Computed values

* monoclinic Ga4Al2As5Sb in Pm: DFT-PBEsol compression modulus 65 GPa